Within DFT-r2SCAN, Rb2LaPd5As2 in I4/mmm is found to have a formation energy of -0.52 eV/atom.
ordered BeSe₀.₅S₀.₅ in Pmc2₁ was studied in DFT-HSE06, where its formation energy equals -1.05 eV/atom.
Within DFT-r2SCAN, Sr₃Ni₂GeSi₃O₁₅ in Cc is found to have a formation energy of -2.40 eV/atom.
Ti2Cu12O in P-3 was studied in DFT-r2SCAN, where its formation energy equals -0.34 eV/atom.
Experimentally, V2O5 (Pmmn) has a formation enthalpy of -370.6 kcal/mol (298.15 K). Within r²SCAN+D4, beta-vanadia is found to have a formation energy of -2.49 eV/atom.
Within r²SCAN+rVV10, Zn₂(NH₃)Se₂ in Pmn2₁ is found to have a formation energy of -0.61 eV/atom.
intermetallic Li₇BaCo₁₀Al₁₂ in Amm2 was studied in DFT-r2SCAN, where its formation energy equals -0.35 eV/atom.
K₄Sc₁₄S₂₁ (potassium scandium sulfide) in C2/m was studied in DFT-PBEsol, where its formation energy equals -1.93 eV/atom.
silver plumbite in C2/c was studied in DFT-r2SCAN, where its formation energy equals -0.63 eV/atom.
Within DFT-r2SCAN, Y2MgCo2 in Immm is found to have a formation energy of -0.06 eV/atom.
Within DFT-r2SCAN, Cu₄NiAl₃S₈ (copper nickel aluminum sulfide) in P4̄ is found to have a formation energy of -0.82 eV/atom.
Cs2CaZrTe4 in P2/m was studied in DFT-r2SCAN, where its formation energy equals -1.39 eV/atom.
Within r²SCAN+rVV10, LaAlN₂ (lanthanum aluminum nitride) in P4/nmm is found to have a formation energy of -1.56 eV/atom.
Nb₄V₃C₆ (niobium vanadium carbide) in R3 was studied in DFT-r2SCAN, where its formation energy equals -0.62 eV/atom.
TaNb₂O₆ (tantalum niobium oxide) in P4̄2₁m was studied in DFT-r2SCAN, where its formation energy equals -2.83 eV/atom.
Within DFT-r2SCAN, TlO2 in I4/mmm is found to have a formation energy of -0.22 eV/atom.
Zn(NH₂)F in P2₁2₁2₁ was studied in r²SCAN+rVV10, where its formation energy equals -1.08 eV/atom.
Within DFT-r2SCAN, RbNb₄O₁₀ (rubidium niobium oxide) in C2/m is found to have a formation energy of -2.77 eV/atom.
Within r²SCAN+U, GaTi15O32 in Pm is found to have a formation energy of -3.17 eV/atom.
CoSiN₂ in I4̄2d was studied in r²SCAN+rVV10, where its formation energy equals -0.76 eV/atom.
intermetallic Tb₂Pd₂Pb in P4/mbm was studied in DFT-r2SCAN, where its formation energy equals -0.92 eV/atom.
Within DFT-r2SCAN, ordered Ba₀.₂Sr₀.₈Sc₂Zr₂Sb₂S in I4/m is found to have a formation energy of -1.20 eV/atom.
Within r²SCANh, Ba₂₀AgW₆ReO₄₂ in R3̄ is found to have a formation energy of -2.81 eV/atom.
PtBr2F2 in C2/c was studied in rev-vdW-DF2, where its formation energy equals -0.82 eV/atom.
Within DFT-r2SCAN, MgTa₃₆Si₁₇C₁₈ in P6̄m2 is found to have a formation energy of -0.55 eV/atom.
K7AgBiTa7O24 in R3m was studied in r²SCANh, where its formation energy equals -2.63 eV/atom.
SrMn₃InAl₇Te₁₆ in P1 was studied in DFT-HSE06, where its formation energy equals -0.68 eV/atom.
Ac₃Cu₄Si₄ (actinium copper silicide) in I4/mmm was studied in DFT-r2SCAN, where its formation energy equals -0.49 eV/atom.
Mn₁₇Ge₃As₄ in P4mm was studied in DFT-r2SCAN, where its formation energy equals -0.20 eV/atom.
Within DFT-r2SCAN, Co₃Rh₄Ge (cobalt rhodium germanide) in I4/mmm (nonmagnetic calculation) is found to have a formation energy of 0.10 eV/atom.
Hf₂CuSi₂PSe in P4/nmm was studied in r²SCAN+rVV10, where its formation energy equals -0.90 eV/atom.
lithium indium ditelluride in P4̄m2 was studied in r²SCAN+rVV10, where its formation energy equals -0.74 eV/atom.